Computed values

At the PBEsol level, Pb₂HgS₂Cl₂ (C2/m) shows a volume per atom of 28 Å³ per atom.
At the rigid-ion Morse (force field) level, SnSi₂O₆ (C222) (biaxially strained by +2.4% in the (001) plane) shows an E(ε) − E(0) of 5.591 meV per atom and an average in-plane stress (tensile positive) of 2.196 GPa.
At the HISS level, Sc4AgNi2Cd (R-3m) shows an electronic DOS in a window of about ±0.2 eV centered on the Fermi energy of 0.496 states/eV per atom.
According to HSE06, FeZn₆ (Fm3̄m) (in the ferromagnetic phase) has a calculated electronic band gap of 0.0 eV.
At the LDA level, chalcopyrite CdSiAs₂ shows a ΔE_f of -0.1 eV atom⁻¹. In the lab, it shows a formation enthalpy of -74.5 kJ/mol.
According to PBEsol+DMFT, VS2 (Fd-3m) has a long-time d-shell moment in the paramagnet (maximum over sites) of 0.491 Bohr magnetons, a max. d-shell μ_inst of 1.843 Bohr magnetons and a quasiparticle mass enhancement factor m*/m_b of 1.462.
According to r2SCAN+rVV10, SrPdNiAl5 (Imm2) has a volume per atom of 18 Å³ per atom.
At the r2SCAN level, NiVGe (I4/mmm) (keeping the TiVGe lattice) shows a calculated electronic band gap of 0.0 eV.
At the r2SCAN level, AgAl (P213) shows an electronic DOS in a window of about ±0.2 eV centered on the Fermi energy of 0.203 states/eV per atom.
At the vdW-DF-cx level, Hf₂Zr₂C₃O (R3̄m) (pressure: 15 GPa) shows a volume per atom of 12 Å³ per atom.
According to PBEsol, Sc₄PtAuAg₆ (I4mm) has a bulk modulus of 115 GPa.
At the PBEsol+SOC level, HfCr₄In₃ (P4/mmm) shows an electronic DOS in a window of about ±0.2 eV centered on the Fermi energy of 0.697 states/eV per atom, a maximum atom-resolved spin moment of 2.879 Bohr magnetons and a maximum absolute site-resolved orbital moment m_orb of 0.066 Bohr magnetons.
At the PET-OMat-S (machine-learned potential) level, LaEu₂Al₆Ge₆ (P3̄1m) shows a ΔE_f of -0.5 eV atom⁻¹.
According to r2SCAN, Ru₂P₂SeS (P1̄) (P1̄-type order, 57% pairs of dissimilar atoms) has a configurational energy relative to the ordered P1̄ structure containing 36% unlike pairs of 4.598 meV per atom.
According to PBEsol, spinel Ge₃N₄ (biaxially strained by -0.8% in the (110) plane) has a volume per atom of 10 Å³ per atom.
At the PET-MAD-S 1.6 (machine-learned potential) level, LaZnGa₃ (I4̄m2) (remark: without LO-TO splitting) shows a top zone-centre optical mode of 221 cm⁻¹.
At the PBEsol level, NpRh₂Ge₂ (I4/mmm) shows an electronic DOS in a window of about ±0.2 eV centered on the Fermi energy of 1.828 states/eV per atom, an electron spin polarization in an energy window around E_F of 75.10 % and a maximum atom-resolved spin moment of 3.631 Bohr magnetons.
According to optB88-vdW, Mo₄Te₅S₃ (Cm) has a hole conductivity effective mass (directional harmonic mean) of 2.059 m_0.
According to r2SCAN, HfGeO₄ (I4̄m2) has a density ρ of 7.161 g/cm3, a nearest-neighbor distance averaged over all atoms of 1.923 Å, a unit-cell parameter a of 3.813 Å, a lattice constant c of 10.05 Å and an average Ge-site bond length (6 nearest neighbors) of 1.922 Å.
According to TASK, Al₂SeSCl₂ (Pm) (-1.2% [010] uniaxial strain) has a hole conductivity effective mass (directional harmonic mean) of 0.825 m_0 and a median of the energy distribution of optical transitions of 9.667 eV.
According to HSE06, CdZn₆Se₇ (R3m) has a Θ_D (elastic) of 259.7 K.
At the PBEsol level, Ba2SnTe3 (C2/c) (-1.5% biaxial strain in the (001) plane) shows a volume per atom of 38 Å³ per atom.
At the WC level, Sc₂InS (R3m) (+3.38% [0001]/[11̄00] shear strain) shows an electronic DOS in a window of about ±0.2 eV centered on the Fermi energy of 0.578 states/eV per atom and a mean Fermi speed of 3.491 10⁵ m/s.
According to PBEsol, Ni2AgIr4 (Imm2) has an electronic DOS in a window of about ±0.2 eV centered on the Fermi energy of 1.172 states/eV per atom.
According to HSE06, Cu4STe3 (P4mm) (on the lattice of Fe4STe3) has a calculated electronic band gap of 0.0 eV.
At the WC level, Ba₂MgS₂Br₂ (I4/mmm) (biaxially strained by +2.4% in the (001) plane) shows an E(ε) − E(0) of 9.092 meV per atom and an average in-plane stress (tensile positive) of 2.022 GPa.
At the PBEsol level, Fe2Co5Ni (I4/mmm) (-1% uniaxial strain along [001]) shows a mean transverse normal strain of 0.400 %.
According to PBEsol, Ca6AlSnO2 (Fm-3m) has an electronic DOS in a window of about ±0.2 eV centered on the Fermi energy of 0.625 states/eV per atom.
According to PBEsol, CrFe5Al2 (I4/mmm) has a ΔE_f of -0.2 eV atom⁻¹.
According to r2SCAN+rVV10, TlPb₂F₅ (I4/mmm) has a hole conductivity effective mass (directional harmonic mean) of 0.941 m_0, a Hill-averaged shear modulus G_H of 20.17 GPa, a Hill-averaged Young's modulus of 51.98 GPa, a c11 of 111.5 GPa and a c12 of 45.60 GPa.
At the mBEEF level, ZrRu5Si4 (P4/mmm) (+2.25% shear strain between [001] and [100]) shows an electronic DOS in a window of about ±0.2 eV centered on the Fermi energy of 0.354 states/eV per atom.
According to PET-OMAD-S+D3(BJ) (machine-learned potential), InAlPAs (P3m1) (+3% [11̄00] uniaxial strain) has a volume per atom of 24 Å³ per atom.